We ran hybrid DFT (HSE06) on Sn on As's site in zinc-blende InAs (space group F-43m) (charge -1) and found that its distance from Sn to In (the 4 nearest In) is 2.71 Å and its stretching force constant between Sn and In (the 4 nearest In) is 7.2 eV/Å².